Simulation summary

* thorium orthogermanate [No. 88], temperature: 600: Boltzmann equation in PET-MAD (on a structure that the potential relaxed and DFT didn't) phonon mean free path at 50% cumulative lattice thermal conductivity at 600 K (BTE, machine-learning potential) 27.7 nm